r2SCAN predicts that Ni6Zn5Si (Immm) has a hyperbolic bandwidth of 0.00 eV and an average interband ε₂ between 800 and 2500 nm of 29.

r2SCAN gives La3IrPd (C2/m) a hyperbolic bandwidth of 0.00 eV and an average interband ε₂ between 800 and 2500 nm of 34.

r2SCAN predicts that Ir2AuSi4 (R-3m) has a hyperbolic bandwidth of 0.00 eV and an average interband ε₂ between 800 and 2500 nm of 21.

r2SCAN predicts that Fe3Pt (R-3m) has a hyperbolic bandwidth of 0.00 eV and an average interband ε₂ between 800 and 2500 nm of 30.

r2SCAN predicts that SrCaMg6 (Amm2) has a hyperbolic bandwidth of 0.00 eV and an average interband ε₂ between 800 and 2500 nm of 42.

r2SCAN+rVV10 predicts that NiPo2 (P-3m1) has a hyperbolic bandwidth of 0.00 eV and an average interband ε₂ between 800 and 2500 nm of 38.

r2SCAN+rVV10 predicts that NaTeI4 (I-4m2) has a hyperbolic bandwidth of 2.36 eV and an average interband ε₂ between 800 and 2500 nm of 3.8.

r2SCAN gives LaGa3 (P6_3/mmc) a hyperbolic bandwidth of 0.00 eV and an average interband ε₂ between 800 and 2500 nm of 42.